{"formula": "W(110) (clean surface)", "case": "reaction AlMe2(OiPr) → AlMe(OiPr)* + Me* (AlMe2(OiPr) = isopropoxodimethylaluminium) at a full inhibitor layer of butanethiol (bound by BuSH → C4H9S* + ½ H2; 6.1 per nm²), 10 Pa gas pressure, 1.48 nm² cell", "xc": "transition-state theory on optB88-vdW//r2SCAN+rVV10", "remark": "not checked against measurements; a higher saddle may lie on the way; from a constrained structure, not a true saddle; the inhibitors move aside, over an unknown barrier; the product can fall back, so it assumes a further step that takes 1 s; with estimated vibrations", "log10(net TOF / s⁻¹) at 150 °C, without competing reactions": -52.0, "log10(net TOF / s⁻¹) at 250 °C, without competing reactions": -45.1, "log10(net TOF / s⁻¹) at 350 °C, without competing reactions": -40.4}
{"formula": "a-HfO₂ (6.7 OH/nm²)", "case": "reaction [C4H4N]* + Hf(NMe2)4 → NMe2* + [C4H4N]Hf(NMe2)3 (Hf(NMe2)4 = tetrakis(dimethylamido)hafnium) at a full inhibitor layer of pyrrole (bound by pyrrole + OH* → C4H4N* + H2O; 3.3 per nm²), less one molecule per cell,, 10 Pa gas pressure, 1.19 nm² cell", "xc": "transition-state theory on ωB97M-V//r2SCAN+rVV10", "remark": "not checked against measurements; from a constrained structure, not a true saddle; one patch of a glass that a learned potential made; the products lie above the transition state; with estimated vibrations", "log10(net TOF / s⁻¹) at 150 °C, without competing reactions": 0.8, "log10(net TOF / s⁻¹) at 250 °C, without competing reactions": -0.3, "log10(net TOF / s⁻¹) at 350 °C, without competing reactions": -1.2}
{"formula": "dried a-SiO₂ with strained, exposed Si sites and 1.4 free OH/nm²", "case": "reaction O-H* + HfCl4 → O-HfCl3* + HCl, 10 Pa gas pressure, 1.45 nm² cell", "xc": "transition-state theory on rev-vdW-DF2//r2SCAN+rVV10", "remark": "this method missed its lab check on sticking probabilities; a lower path may exist; one patch of a glass that a learned potential made; the slab has a lower form; with estimated vibrations", "log10(net TOF / s⁻¹) at 150 °C, without competing reactions": 1.8, "log10(net TOF / s⁻¹) at 250 °C, without competing reactions": 1.4, "log10(net TOF / s⁻¹) at 350 °C, without competing reactions": 1.1, "log10(net TOF / s⁻¹) at 450 °C, without competing reactions": 1.0}
{"formula": "bare TiN(100)", "case": "reaction AlHMe2 → C2H6Al* + H* (by C-H scission, on the surface's metal atoms; AlHMe2 = hydridodimethylaluminium) at a full inhibitor layer of aniline (bound by aniline → C6H6N* + ½ H2; 4.5 per nm²), less one molecule per cell,, 1.78 nm² cell, gas at 10 Pa", "xc": "transition-state theory on r2SCAN+rVV10", "remark": "not checked against measurements; assumes that the H is carried off; with estimated vibrations", "log10(net TOF / s⁻¹) at 150 °C, without competing reactions": -14.7, "log10(net TOF / s⁻¹) at 250 °C, without competing reactions": -9.4, "log10(net TOF / s⁻¹) at 350 °C, without competing reactions": -5.9}
{"formula": "Ru(0001) (clean surface)", "case": "reaction HfCp(NMe2)3 → C11H22HfN3* + H* (by C-H scission; HfCp(NMe2)3 = (cyclopentadienyl)tris(dimethylamido)hafnium) at a full inhibitor layer of butyl(dimethylamino)dimethylsilane (bound by SiMe2(nBu)(NMe2) → SiC8H20N* + ½ H2; 1.9 per nm²), less one molecule per cell,, 10 Pa gas pressure, 1.57 nm² cell", "xc": "transition-state theory on rev-vdW-DF2//r2SCAN+rVV10", "remark": "not checked against measurements; an unconfirmed saddle; assumes that the H is carried off; the inhibitors move aside, over an unknown barrier; with estimated vibrations", "log10(net TOF / s⁻¹) at 150 °C, without competing reactions": 4.1, "log10(net TOF / s⁻¹) at 250 °C, without competing reactions": 3.9, "log10(net TOF / s⁻¹) at 350 °C, without competing reactions": 2.6}
{"formula": "bare Cu(111)", "case": "reaction Ru(tmm)(CO)3 → Ru(CO)3* + tmm* (Ru(tmm)(CO)3 = tricarbonyl(trimethylenemethane)ruthenium) at a full inhibitor layer of benzenethiol (bound by PhSH → C6H5S* + ½ H2; 5.4 per nm²), less one molecule per cell,, 1.48 nm² cell, gas at 10 Pa", "xc": "transition-state theory on r2SCAN+rVV10", "remark": "not checked against measurements; a lower path may exist; from a constrained structure, not a true saddle; includes a rearrangement of the surface; the final products' energy is unknown; the inhibitors move aside, over an unknown barrier; the top may be a constrained point on the way into the layer; with estimated vibrations", "log10(net TOF / s⁻¹) at 150 °C, without competing reactions": -45.9, "log10(net TOF / s⁻¹) at 250 °C, without competing reactions": -37.4, "log10(net TOF / s⁻¹) at 350 °C, without competing reactions": -31.5}